an O vacancy with added 2 H near the interface of amorphous HfO2 on amorphous InGaZnO4, 6.3 Å into the amorphous InGaZnO4 from interface 1 by TASK (remark: one site in one model; shallow levels aren't counted; the passivant doesn't stay bonded at the defect; a nearby site is lower; a lower state of another sort isn't counted; includes a wider rearrangement of the stack) → stable charge with the Fermi level at the VBM of amorphous InGaZnO4 4 e, stable charge with the Fermi level at the CBM of amorphous InGaZnO4 2 e
O vacancy whose neighbors include 2 N in place of 2 O, near the interface of a-Al2O3 on a-InGaZnO4, distance from interface 1 into the amorphous InGaZnO4: 0.2 Å by TASK (remark: one site in one model; shallow levels aren't counted; includes a wider rearrangement of the stack) → stable charge with the Fermi level at the VBM of amorphous InGaZnO4 4 e, stable charge with the Fermi level at the CBM of amorphous InGaZnO4 0.00 e